Calculated properties

| Compound | Symmetry | Case | experimental value | Functional | Remark | Result |
|---|---|---|---|---|---|---|
| (001)-oriented WCuBa2O6 surface | I4/mmm, no. 139 | terminated by half a layer of Ba over O, from the bulk band edges | - | r2SCAN | - | ionization potential (IP) 3.2 eV |
| Bi2Ni3 | P-3m1, no. 164 | - | - | r2SCAN+rVV10 | - | electronic density of states N(EF) with SO coupling 0.89 per eV per atom |
| (210)-oriented B1 zinc oxide surface | - | terminated by ZnO over ZnO, from the bulk band edges | ZnO (P63mc): ionisation energy = 7.82 eV (photothreshold) | HSE06 | - | ionization potential (IP) 6.1 eV |
| CaF2 | Fm-3m | Y on Ca's site next to a vacancy of Ca | - | r2SCAN | - | (0/1-) defect level above the top of the valence band 0.53 eV |
| Ba2SrTeO6 | R-3 | Sb on Te's site | - | r2SCAN with HSE06 band edges | - | no. of unpaired e⁻ (charge +1) 0.00; no. of unpaired e⁻ (charge 0) 1; no. of unpaired e⁻ (charge -1) 0.00 |
| Ti3Zn2O8 | P4_332, no. 212 | substitutional Cl impurity at the O site (ClO), site 24e at 0.11 0.14 0.39 | - | r2SCAN with HSE06 band edges | further charges may be stable | emission FWHM at 300 K for hole capture in charge state 0 0.58 eV |
| (011)-oriented ZnPd2CaSr surface | Imm2, no. 44 | terminated by Ca over Pd | - | r2SCAN | - | work function φ 3.0 eV |
| ordered HgGe0.5Si0.5As2 | I-4, no. 82 | substitutional O impurity at the As site (OAs) | - | HSE06 | - | (1+/0) defect level above the top of the valence band 0.09 eV; (1+/0) defect level below the bottom of the conduction band 0.00 eV |